bare β-Si3N4 (10-10) surface, surface Si atom (bonded to 3 N, and to Br of the adsorbate; 0.4 Å above the adsorbate-free surface's top heavy atom) beside reacted HBr (split into Br (on Si) and H (on N)), surface coverage 0.76 nm⁻²
functional: r2SCAN+rVV10
remark: other products may be lower
shortest Si–N bond length: 1.69 Å
largest bond length d(Si–N): 1.75 Å
Si–Br bond length to the adsorbate: 2.21 Å